DFT results

crystal & space group & case & theory & result \\
\hline
PtNO2F6 & Cmmm, #65 & pressure: 4.5 GPa & r²SCAN & near-Fermi-level density of states (DOS, window half-width ≈ 0.2 eV) 0.515 states/eV per atom; electron spin polarization in an energy window around E_F -93.28 %; largest single-site spin moment (m_max) 0.408 μ_B \\
BiTeS & C2/m, #12 & +1.2% uniaxial strain parallel to [010] & PET-OMAD-S (machine-learned potential) & lowest zone-center optical phonon frequency (negative if imaginary) 33.71 1/cm \\